Computed values

* SiH<sub>3</sub> adsorbed on the hydroxylated (0001) surface of α-Al<sub>2</sub>O<sub>3</sub>, with 15.3 bridging OH groups per nm², associative (non-dissociative) adsorption at 0.73 nm⁻²: r²SCAN+rVV10 (remark: not checked against measurements) adsorption energy, negative when adsorption is favourable -0.30 eV